Simulation summary

At the r²SCAN level, Be3Al2Si6O18 in P6/mcc shows a ρ of 2.63 g/cm³, an energy above the convex hull of competing phases of -5 meV/atom and a cohesive energy of the solid of 6.44 eV/atom. As measured, it has a density of 2.66 g/cm³ (beryl, single crystal, golden beryl).

According to GGA-PBE, Cd$_2$P$_3$I in C2/c has a ρ of 4.98 g/cm³, an energy above the convex hull of competing phases of 25 meV/atom and a cohesive energy of the solid of 2.45 eV/atom.

At the r2SCAN+rVV10 level, vulcanite copper(II) telluride shows a ρ of 6.99 g/cm³, an energy above the convex hull of competing phases of -18 meV/atom, a cohesive energy of the solid of 3.39 eV/atom and a DOS at the Fermi level of 0.35 per eV per atom. Experimentally, it has a density of 7.09 g/cm³ (orthorhombic, 298 K) and a cohesive energy of 578 kJ/mol (heats of formation).

According to r²SCAN, LiGe2N3 in Cc has a ρ of 4.93 g/cm³ and a cohesive energy of the solid of 4.36 eV/atom.

According to GGA-PBE, Th$_3$C$_2$N$_3$ in Cm has a ρ of 9.49 g/cm³, an energy above the convex hull of competing phases of 106 meV/atom, a cohesive energy of the solid of 7.35 eV/atom and a DOS at the Fermi level of 0.18 per eV per atom.

According to r2SCAN+rVV10, double perovskite ScKCs$_2$Cl$_6$ has a ρ of 2.96 g/cm³, an energy above the convex hull of competing phases of -5 meV/atom and a cohesive energy of the solid of 3.94 eV/atom.

According to r²SCAN, EuScF6 in Fm-3m has a ρ of 3.36 g/cm³, an energy above the convex hull of competing phases of 69 meV/atom and a cohesive energy of the solid of 5.49 eV/atom.

At the rev-vdW-DF2 level, mercury(II) oxide in P4$_2$/ncm shows a ρ of 9.65 g/cm³. Experiment gives HgO (Pnma) a density of 11.14 g/cm³ (298 K).